First-principles data

Compound; Functional; Remark; Energy change when the adatom swaps with a surface atom [eV]
isolated Nb adatom on Cu(110); r2SCAN+rVV10; "the adatom is metastable, as it's lower once it enters or rearranges the surface; functionals disagree on its spin"; -0.586